According to r2SCAN+U, F19Li4Mo5 (No. 15) has a maximum local magnetic moment of 1.71 Bohr magnetons, a spontaneous magnetization of 0.00 T and a lowest energy among non-FM spin configurations, referenced to FM of -2 meV per magnetic atom.
According to r2SCAN+rVV10, Cl3HO3S2 (No. 1) has a calculated minimum direct band gap of 2.77 eV.